Calculations on Pd3CaO4 (Pm-3n) (r2SCAN structure) with LAK + Boltzmann transport with a constant mean free path (remark: not checked against measurements; it has a gap, or nearly one, in some functional, so may be no metal) yield an orbital MR (B ⊥ I, Bλ = 100 T nm, three-axis average) of 4.6 %, an orbital MR (B ⊥ I, Bλ = 1000 T nm, three-axis average) of 150 %, an orbital magnetoresistance with field parallel to current (average of three axes, B times mean free path = 100 T nm) of 1.5 % and an orbital magnetoresistance with field parallel to current (average of three axes, B times mean free path = 1000 T nm) of 18 %.
Calculations on CrBa3N3 (P63/m) (r2SCAN structure) with r2SCAN + Boltzmann transport with a constant mean free path (remark: not checked against measurements; the structure isn't fully relaxed) yield an orbital MR (B ⊥ I, Bλ = 100 T nm, three-axis average) of 0.58 %, an orbital MR (B ⊥ I, Bλ = 1000 T nm, three-axis average) of 45 %, an orbital magnetoresistance with field parallel to current (average of three axes, B times mean free path = 100 T nm) of 0.38 % and an orbital magnetoresistance with field parallel to current (average of three axes, B times mean free path = 1000 T nm) of 24 %.
Calculations on AlZr2 (I4/mcm) (r2SCAN structure) with r2SCAN + Boltzmann transport with a constant mean free path (remark: not checked against measurements) yield an orbital MR (B ⊥ I, Bλ = 100 T nm, three-axis average) of 3.0 %, an orbital MR (B ⊥ I, Bλ = 1000 T nm, three-axis average) of 61 %, an orbital magnetoresistance with field parallel to current (average of three axes, B times mean free path = 100 T nm) of 1.5 % and an orbital magnetoresistance with field parallel to current (average of three axes, B times mean free path = 1000 T nm) of 21 %.
With HSE06 + Boltzmann transport with a constant mean free path, we obtain for Pd5Ca (P6/mmm) (r2SCAN structure) (remark: not checked against measurements) an orbital MR (B ⊥ I, Bλ = 100 T nm, three-axis average) of 2.0 %, an orbital MR (B ⊥ I, Bλ = 1000 T nm, three-axis average) of 41 %, an orbital magnetoresistance with field parallel to current (average of three axes, B times mean free path = 100 T nm) of 1.0 % and an orbital magnetoresistance with field parallel to current (average of three axes, B times mean free path = 1000 T nm) of 16 %.